DFT results

## Cu29Be3Ge4 (P31m), (0001) surface
RPBE results
adsorption energy of OH calculated with the RPBE functional: 0.29 eV
E_ads(Cl) from RPBE: -0.79 eV
energy of adsorption of Cl minus that of OH using the Hammer–Hansen–Nørskov revised PBE (RPBE) functional: -1.08 eV